DFT results

Q: What does HSE06 give for CrB (space group Cmcm)?
A: The lowest optical phonon at the zone centre (negative if imaginary) is 278.8 cm⁻¹.

Q: What does r2SCAN give for RbMgTlF4 (space group I4mm)?
A: The static dielectric constant is 13.6.